Simulation summary

Compound; Symmetry; Case; Method; Remark; Result
a-InZnO (In:Zn = 1:3); -; "O atom (bonded to 2 In and 2 Zn; 3.33 Å from the defect) at interstitial H (charge +1; as a hydroxyl; nearest metals Zn at 2.4 Å, Zn at 2.4 Å, Zn at 2.6 Å, Zn at 2.6 Å and In at 2.6 Å)"; LAK on r²SCAN geometries; "such values missed their lab check; a learned potential made the glass"; ¹⁷O C_Q 2.29 MHz
a-InGaZnO (In:Ga:Zn = 1:3:2); -; "Zn atom (bonded to 4 O; 3.44 Å from the defect) at an O vacancy holding two H (charge 0; as two H on metals; the missing O was bonded to 2 Ga and 2 Zn; nearest metals Zn at 1.9 Å, Ga at 2.0 Å, Ga at 2.1 Å, Zn at 2.4 Å and Zn at 3.4 Å)"; r2SCAN meta-GGA; "not checked against measurements; a learned potential made the glass; with the core hole its sign may differ"; "Zn 1s XPS binding energy shift (initial-state approximation) referenced to the mean of all Zn sites in the defect-free film 0.27 eV; change in the atom's initial-state Zn 1s binding energy on introducing the defect 0.08 eV"
Ir growth on Ir(100) by thermal ALD with the Ir(C2H4)2(acac)–O3–H2 pulsing sequence; -; doses: 10 Pa for 2 s then 100 Pa for 10 s then 100 Pa for 10 s, with 5 s purges, acac: acetylacetonate; a mean-field microkinetic model on rev-vdW-DF2 (worse than guessing on published processes); "this model missed its lab check; the precursor already loosens a ligand as it lands; the model has no sink for the precursor's carbon, so any that stays limits growth; self-limited growth"; "net growth per cycle (GPC) of Ir at 100 °C 1.9 atoms/nm²; net growth per cycle (GPC) of Ir at 200 °C 1.5 atoms/nm²; net growth per cycle (GPC) of Ir at 300 °C 1.5 atoms/nm²"
wurtzite ZnO (10-10) slab model (space group P63mc, 6 cation layers, no substrate); -; 2x1 cell, bare film, Mg-doped at 1 Zn sites, cell area 34 Å², dopants in the central layers; one-shot HSE06 on r²SCAN+rVV10 orbitals and geometries; not checked against measurements; solution energy (taking up rock-salt MgO and giving off wurtzite ZnO) 0.147 eV per Mg
reaction Al(CH3)2Cl* → Al(CH3)2* + Cl* on Al-terminated θ-CuAl2(001) precovered with 2.2 dmap per nm²; -; 1.83 nm² cell, dmap: 1-dimethylamino-2-propoxide; harmonic transition-state theory on optB88-vdW//rev-vdW-DF2; "the same calculation in rev-vdW-DF2 missed its lab check on clean surfaces' barriers; the surface itself rearranges; getting through the layer probably has a higher barrier; may be too fast, as any rise to the separated fragments isn't counted"; "log10 kf(200 °C) in s⁻¹ 8.5; log10 kf(300 °C) in s⁻¹ 9.1; log10 kf(400 °C) in s⁻¹ 9.5; base-10 logarithm of the reaction probability per incident gas molecule at 300 °C, if not blocked by the layer 0.0"
a-InGaO (In:Ga = 2:1); -; O atom (bonded to 1 In and 3 Ga at 1.95 to 2.34 Å), pristine structure from quench run 3; HSE06 on r²SCAN geometries; "such values missed their lab check; a learned potential made the glass; the sign means little, as η is near 1"; ¹⁷O C_Q -2.32 MHz
cubic diamond (C); -; Co_C, charge -2, spin 3/2, about Td symmetry, nucleus: C with 4 C at 1.52 to 1.54 Å, 5.06 Å from the atom with the most spin, mean of 12 alike; HSE06 hybrid DFT; -; "smallest-magnitude principal value of the ¹³C hyperfine tensor 0.47 MHz; intermediate-magnitude principal value of the ¹³C hyperfine tensor 0.56 MHz; ¹³C hyperfine tensor eigenvalue with the largest absolute value 1.20 MHz; core contribution to A_iso(¹³C) -0.12 MHz"
a-InGaO (In:Ga = 1:5); -; O atom (bonded to 1 In and 2 Ga at 1.81 to 2.11 Å), pristine structure from quench run 3; r2SCAN meta-GGA; "such values missed their lab check; a learned potential made the glass"; "¹⁷O C_Q 5.02 MHz; asymmetry ηQ of the quadrupole coupling tensor 0.59"
bare GaAs(110); -; "N atom (in C6H18N3Ti; bonded to 2 C and Ti; one of 2 alike) of the adsorbed product of the step Ti(NMe2)4 → Ti(NMe2)3* + NMe2*, coverage 0.74 per nm²"; r²SCAN on r²SCAN+rVV10 geometries; "the product may have lower forms; less sure, as electrons probably drifted into a level that the hole pulls down"; "Bader charge of N with the core hole (hole charge included) -1.18 e; adsorbate Bader electron gain in the core-hole state (overstates charge transfer) 0.35"
Cu; Fm-3m; Mn-Si pair (Mn on Cu's site and Si on Cu's site), 108-site supercell; r2SCAN meta-GGA; this method missed its lab check on indium's pairs in Cu and Ag; Eb of the most stable configuration found (Eb > 0 for attraction) 0.000 eV
the reaction CH3OH* → CH3* + OH* on Rh(211) precovered with 1.7 (EtCp) per nm²; -; 1.78 nm² cell; harmonic transition-state theory on RPBE//rev-vdW-DF2; a lower path, on which other bonds change too, may exist; "log10 kf(200 °C) in s⁻¹ -4.6; log10 kf(300 °C) in s⁻¹ -1.6; log10 kf(400 °C) in s⁻¹ 0.6; log₁₀(k_−1/s⁻¹), reverse step, per site with θ = 1 for each reacting adsorbate, T = 300 °C -10.0; base-10 logarithm of the reaction probability per incident gas molecule at 300 °C, if not blocked by the layer -17.7"
bixbyite In2O3; Ia-3; Cd_In, charge +1, spin 1, on the In site with 6 O at a mean 2.19 Å, about C2 symmetry, nucleus: Cd with 6 O at 2.15 to 2.36 Å, part of the defect, 2.34 Å from the atom with the most spin; DD-PBE0 on HSE06 geometries; a lower, rearranged state exists; Voronoi atomic spin population ρ 0.072 electrons
vacancy-compensated Gd-doped Pca2₁ HfO2, Gd on 12.5% of cation sites and vacancies on 3.12% of O sites; -; (001) film, 0% biaxial strain, Hf28Gd4O62 SQS cell, homogeneous polarization switching via Pbcm with O crossing the cation planes; r²SCAN+rVV10; "this method missed its lab check; real films switch at far lower fields"; "Ec,int from the path's maximum slope, forward direction 20.5 MV/cm; intrinsic switching field from the maximum slope of the energy path, backward 31.3 MV/cm"
monoclinic HfO2; P21/c; Os on Hf's site, charge -1, spin 1/2, about C1 symmetry, nucleus: Hf with 7 O at 2.03 to 2.26 Å, 3.33 Å from the atom with the most spin; HSE06 hybrid DFT; -; "Voronoi atomic spin population ρ 0.001 electrons; d contribution to the site's PAW-sphere spin magnetisation 0.001 electrons"
Aurivillius-phase Ta2Bi2SrO9; Cmc21; Mn_Bi; r²SCAN with HSE06 band edges; "less sure for a partly filled d or f shell; the host's gap is unsure; this method missed its lab check"; "(-/0) charge transition level above the VBM 2.82 eV; (-/0) charge transition level below the CBM 0.95 eV"
α-Al2O3; -; C_Al–Ge_Al center, charge +1, spin 1/2, about C3 symmetry, nucleus: Al with 6 O at 1.79 to 2.16 Å, 3.14 Å from the atom with the most spin, mean of 3 alike; PBEsol on HSE06 geometries; the isotropic part lacks core polarization; "isotropic hyperfine parameter a for ²⁷Al 21.6 MHz; ²⁷Al anisotropic hyperfine constant b (A∥ = a + 2b) 1.60 MHz"